First-principles data

Calculations on AuAlGa (space group F-43m) with DFT-PBEsol yield a lowest q = 0 optical phonon frequency ν_opt (minus sign if imaginary) of 161.0 cm-1.

With DFT-PBEsol, we obtain for KLaC2O6 (space group Cm) a lowest q = 0 optical phonon frequency ν_opt (minus sign if imaginary) of 78.16 cm-1.

With PET-OMat-S (machine-learned potential), we obtain for CoCu (space group Pmmn) a lowest q = 0 optical phonon frequency ν_opt (minus sign if imaginary) of 131.1 cm-1.

With PET-MAD-S 1.6 (machine-learned potential), we obtain for MgHgZnTe3 (space group P3m1) a lowest q = 0 optical phonon frequency ν_opt (minus sign if imaginary) of 24.27 cm-1.